Formula & Symmetry & System & Theory & Electron affinity [eV] \\
\hline
Zn2HgCdS4 & Cm, No. 8 & (010) facet, 7.9 Å slab & PBE+D3 & 4.14 \\
GaIn5As6 & Cm, No. 8 & (010) facet, 13.0 Å slab & DFT (PBE) & 4.33 \\